Computed values

the gas-phase dissociative ionization e⁻ + SBr → S + Br⁺ + 2 e⁻
functional: B2GP-PLYP-D3(BJ)//ωB97X-D3(BJ)
remark: not checked against measurements
thermochemical threshold energy at 0 K: 14.07 eV

amorphous In-Zn oxide (In:Zn = 5:1), O atom (bonded to 3 In at 2.06 to 2.27 Å), defect-free, quenched sample 2
functional: LAK on r2SCAN geometries
remark: such values missed their lab check; a learned potential made the glass
quadrupole coupling C_Q of ¹⁷O: 4.87 MHz

β-Si$_{3}$N$_{4}$(0001) with 6.0 × 10¹⁴ NH$_{2}$/cm² and 6.0 × 10¹⁴ NH/cm², etch step (*N)2(*NH)SiF + HF(g) + H2O(g) → (*N)2SiF2···*NH2 + H2O(g) (HF adding across the Si-N back bond (to *NH), with H2O as the proton's relay; biaxially strained by +4%), simulation box with 1.62 nm² in-plane area
functional: HSE06-D3(BJ)//r2SCAN+rVV10
calculated gap of the thin slab with its surface states (before the step): 4.41 eV
highest occupied level of the slab (before the step, relative to vacuum): -5.15 eV
lowest unoccupied level of the slab (before the step, relative to vacuum): -0.74 eV
calculated gap of the thin slab with its surface states (after the step, with any gaseous product gone): 4.38 eV
highest occupied level of the slab (after the step, with any gaseous product gone, relative to vacuum): -5.18 eV
lowest unoccupied level of the slab (after the step, with any gaseous product gone, relative to vacuum): -0.80 eV

monoclinic HfO$_{2}$(001) sandwiched between Ti$_{3}$AlC(001) electrodes, Hf atom (bonded to 5 O at 2.02 to 2.33 Å and 1 Al at 2.99 Å; 2.6 Å into the monoclinic HfO2(001) from the electrode's outer plane) in a stack
functional: r2SCAN ΔSCF
remark: atoms' shifts narrowly missed their lab check; one small model of the interface; the stack's own moments are left out; a final state screened by an electron from the metal, up to 1 eV under the poorly screened one; the oxide's binding energies are probably too high
difference of the Hf 4f binding energy from that of gaseous HfF4 (the solid's counted from the Fermi level, and the gas's from the vacuum level): -8.81 eV

wurtzite AlN with Sc on 37.5% of the cation sites, stress-free, one quasi-random Al30Sc18N48 cell
functional: PBEsol
remark: the same calculation in r2SCAN+rVV10 missed its lab check
electromechanical coupling kt²: 27.1 %

α-cristobalite SiO$_{2}$(101) surface with 4.9 single silanol groups per nm², C atom (in C7H19HfN2O; bonded to 3 H and O) of the adsorbed product of the step O-Hf(NEtMe)3* + MeOH → O-Hf(NEtMe)2(OMe)* + HNEtMe (earlier: Hf(NEtMe)4 binds at O-H and loses NEtMe as HNEtMe), adsorbed at a surface density of 0.61 × 10¹⁴ per cm²
functional: r2SCAN on r2SCAN+rVV10 geometries
remark: the product may have lower forms
Bader charge of C (ground state): 0.52 e
Bader charge of C (with the core hole, counting its charge): -0.57 e
adsorbate's gain of Bader electrons with the core hole (which overstates the charge transfer): 0.08

α-aluminum oxide, interstitial carbon, total magnetic moment 0 μB for q = +4 and 1 μB for q = +3, metastable configuration at q = +3
functional: HISS
remark: the same atoms are lower as another defect; an unsure charge correction; this method missed its lab check
transition level above valence band (+4/+3): 6.65 eV
transition level below conduction band (+4/+3): 2.79 eV

gaseous ZnH(OtBu), name: (tert-butoxo)hydridozinc
functional: r2SCAN-D4//ωB97X-D3(BJ)
remark: not checked against measurements; the ion is at best metastable
adiabatic electron affinity: 0.01 eV
anion vertical detachment energy: 1.18 eV